{"compound": "rhombohedral aluminium carbide", "space_group": "R-3m", "system": "Hg substitutional on Al (HgAl) (site 1 of 2), 1/16 substitution", "observed": "undoped Al4C3 (R-3m): band gap = 2.0 eV (approximate value)", "method": "DFT-PBE", "calculated largest energy gap near the Fermi level [eV]": 0.714, "calculated energy of the lowest unoccupied state relative to the highest occupied state [eV]": 0.000}
{"compound": "RhRu", "space_group": "C2", "method": "DFT (r2SCAN)", "density of states within about 0.2 eV of the Fermi energy [states/eV per atom]": 0.899}